Ru3Sn7 in Im-3m, No. 229, r2SCAN structure / LAK + Boltzmann transport with a constant mean free path (remark: not checked against measurements) / transverse orbital magnetoresistance Δρ/ρ (averaged over three axes, with field times mean free path at 100 T nm): 4.5 % / transverse orbital magnetoresistance Δρ/ρ (averaged over three axes, with field times mean free path at 1000 T nm): 110 % / longitudinal orbital magnetoresistance Δρ/ρ (averaged over three axes, with field times mean free path at 100 T nm): 2.9 % / longitudinal orbital magnetoresistance Δρ/ρ (averaged over three axes, with field times mean free path at 1000 T nm): 40 %
clean (111) surface of copper, C atom (bonded to H, O and 2 C) of intact adsorbed iPrOH, coverage 1.14 per nm² / r2SCAN+rVV10 / bond length C-H: 1.10 Å / bond length C-O: 1.46 Å / bond length C-C: 1.51 Å / height above the adsorbate-free surface's top heavy atom: 3.0 Å
gallium mononitride, P substituting for N (PN), charge +1, spin 1/2, about C1 symmetry, nucleus: Ga with 3 N at 1.91 to 1.93 Å and 1 P at 2.25 Å, 2.25 Å from the atom with the most spin / HSE06 (remark: the isotropic part lacks core polarization) / isotropic ⁶⁹Ga hyperfine coupling a: -78.4 MHz / axial ⁶⁹Ga hyperfine coupling b (A∥ = a + 2b): 12.9 MHz
halite-type GaN with indium replacing 4.17% of the host cations, stress-free, one quasi-random Ga46In2N48 cell / r2SCAN+rVV10 / mean Bader charge of Ga: 1.76 e / mean Bader charge of In: 1.76 e / mean Bader charge of N: -1.76 e